Calculated properties

Within r2SCAN meta-GGA, Se_Cl in monoclinic ZnN4H8Cl2 [C2/m, #12] (substitution level 1/6) is found to have a substitutional energy of 3.1 eV.
Within r2SCAN meta-GGA, the (010) surface plane of orthorhombic ScMo5 intermetallic [Cmmm, #65] (9.6 Å thick film) is found to have a work function φ of 3.8 eV.
Within r2SCAN meta-GGA, W_Ta (site 1 of 3) in rhombohedral hafnium tantalum carbide Hf2Ta5C7 [R-3m, #166] (5% W doping) is found to have a unit-cell edge length a of 3.185 Å, a c lattice constant of 54.60 Å, an average bond length at the dopant site (6 nearest neighbors) of 2.233 Å and a relative variation of the volume per atom of -0.254 %.
The (010) surface plane of monoclinic lanthanum cobalt carbide LaCoC [P21/c, #14] (9.4 Å thick film) was studied in DFT (PBEsol), where its surface energy per unit area equals 1.6 J/m2.
Mg6Y3ScCo4 [Cm] was studied in HSEsol+SOC, where its calculated E_g equals 0.0 eV.
Within DFT-LDA, neutral v_Au in tetragonal NbAu2 intermetallic [I4/mmm, #139] (niobium-rich, 27 atoms/cell) (remark: doubtful: it includes the strain energy of another functional's geometry) is found to have a formation enthalpy of 2.2 eV.
Within EV93, trigonal cobalt platinum telluride Co2PtTe6 [P-31m, #162] is found to have a density of states within about 0.2 eV of the Fermi energy of 0.503 states/eV per atom.
Neutral v_H in hexagonal caesium hydride (CsH) [P-6m2, #187] (36 atoms per supercell) was studied in MGGAC, where its net spin magnetisation per cell equals 1.011 μ_B and its maximum site-projected spin moment equals 0.017 μ_B.
Within SevenNet-0 (machine-learned potential), orthorhombic KNOF2 [Pnma, #62] (remark: doubtful: it relaxed to a cell whose proportions differ from the given one's by over 8%) is found to have an atomic volume of 18 Å³/atom.
Within DFT (PBEsol), orthorhombic ordered Hf0.5Zr0.5Ag [Cmm2, #35] is found to have a density of states within about 0.4 eV of the Fermi energy of 0.524 states/eV per atom, a Hill-averaged shear modulus G_H of 56.86 GPa, a Young's modulus (Voigt–Reuss–Hill average) of 148.4 GPa, a ν_H of 0.305, a v_L (polycrystal) of 4.386 km/s and a v_t (polycrystal) of 2.322 km/s.
Within MACE-MPA-0 (machine-learned potential), monoclinic Mn2Ir2Ni5 intermetallic [C2/m, #12] is found to have an atomic volume of 12 Å³/atom.
Within DFT (PBEsol), orthorhombic titanium iridium germanide TiIrGe [Pnma, #62] is found to have a density of states within about 0.4 eV of the Fermi energy of 0.675 states/eV per atom.
Within r2SCAN meta-GGA, Bi_Sb (10-fold site) in triclinic nickel antimonide Ni5Sb2 [P-1, #2] (substitution level 1/8) is found to have a substitutional energy of 1.1 eV.
The (11-20) surface plane of rhombohedral B4P2AsSb [R3m, #160] (5.1 Å thick film) was studied in vdW-DF2, where its work function φ equals 5.6 eV.
rhombohedral NiPd7Al8 intermetallic [R3, #146] was studied in MACE-MPA-0 (machine-learned potential), where its incompressibility equals 140 GPa.
N substituting for Se (site 4 of 5) in a sheet of Pt4S3Se5 (20% N) was studied in r2SCAN meta-GGA, where its unit-cell edge length a equals 3.576 Å, its b equals 12.24 Å, its vertical height h between the lowest and highest atoms equals 3.009 Å, its average bond length at the dopant site (3 nearest neighbors) equals 2.099 Å and its per-atom area change ΔA/A_0 equals -4.415 %.
The (110) surface plane of tetragonal Ta3Ni2 intermetallic [I4/mmm, #139] (8.9 Å thick film) was studied in r2SCAN+rVV10, where its density of states within about 0.2 eV of the Fermi energy equals 1.024 states/eV per atom.
In_Zn (12-fold site) in monoclinic AgCu4Zn8 intermetallic [C2/m, #12] (substitution level 1/16) was studied in HSE06 hybrid DFT (remark: doubtful), where its substitutional energy equals 0.3 eV.
Within r2SCAN meta-GGA, Ge_S in famatinite Cu3SbS4 (substitution level 1/16) is found to have a density of states within about 0.4 eV of the Fermi energy of 0.310 states/eV per atom.
Within r2SCAN meta-GGA, the (10-11) surface plane of rhombohedral Ir2Cu3 intermetallic [R-3m, #166] (4.6 Å thick film) is found to have a work function φ of 4.9 eV.
triclinic HMnCl3 [P-1, #2] was studied in r2SCAN+rVV10 (remark: not the ground state), where its atomic volume equals 20 Å³/atom.
monoclinic TaHf2S4Se2 [C2/m, #12] was studied in HSE06+D3(BJ) (remark: doubtful: it includes the strain energy of another functional's geometry), where its formation enthalpy equals -1.5 eV atom⁻¹.
Within BEEF-vdW, a (10-10) slab of cobalt nickel germanide CoNiGe (~11 Å thick, indexed on the ordered crystal's axes, outermost Co replaced by Ir) (remark: doubtful) is found to have a magnetic moment of 0.0 μ_B/atom.
Within r2SCAN meta-GGA, ZnSiO3 [Pnma] is found to have a calculated lowest direct band-gap energy E_dir of 4.654 eV.
Within DFT (PBEsol), orthorhombic Pt6NiZn2 intermetallic [Fmmm, #69] is found to have a unit-cell edge length a of 3.867 Å, a b of 11.19 Å, a c lattice constant of 11.68 Å, a volumetric mass density of 17.88 g/cm3, a nearest-neighbor distance averaged over all atoms of 2.619 Å and a shortest interatomic contact of 2.607 Å.
Within r2SCAN meta-GGA, the (001) surface plane of orthorhombic LaNiAu2 intermetallic [Cmcm, #63] (11.2 Å thick film) is found to have a density of states within about 0.2 eV of the Fermi energy of 0.424 states/eV per atom.
Within r2SCAN meta-GGA, P_N in tetragonal strontium indium nitride Sr4In2N [I41/amd, #141] (substitution level 1/4) is found to have a unit-cell edge length a of 5.359 Å, a c lattice constant of 31.00 Å, an average bond length at the dopant site (6 nearest neighbors) of 2.840 Å and a relative variation of the volume per atom of 5.789 %.
Within r2SCAN meta-GGA, In_Zn (next to 4 Te) in monoclinic ordered ZnS0.2Te0.8 [Cm, #8] (substitution level 1/25) (remark: doubtful) is found to have a substitutional energy of 1.5 eV.
A neutral P vacancy (next to 3 Al and 1 Ga) in GaAl2P3 [P3m1] (24-atom cell) was studied in r2SCAN+D3(BJ) (remark: doubtful: the moment doesn't fit the electron count, so bands are partly filled on this k-mesh), where its net spin magnetisation per cell equals 0.889 μ_B and its maximum site-projected spin moment equals 0.059 μ_B.
Within r2SCAN meta-GGA, neutral v_S (site 2 of 2) in monoclinic Pt3TeS2Se3 [Cm, #8] (27-atom cell, μ_i = μ_i(pure element)) (remark: doubtful: it includes the strain energy of another functional's geometry) is found to have a formation enthalpy of 1.6 eV.
The (11-20) surface plane of hexagonal Ru4Rh3Ni intermetallic [P-6m2, #187] (5.4 Å thick film) was studied in r2SCAN meta-GGA, where its nearest-neighbor distance averaged over all atoms equals 2.514 Å, its distance between the top and bottom atomic planes of the slab equals 3.962 Å and its shortest interatomic contact equals 2.402 Å.
Within DFT (PBEsol), the (001) surface plane of orthorhombic molybdenum nickel boride MoNiB2 [Pnma, #62] (8.9 Å thick film) is found to have a calculated E_g of 0.0 eV.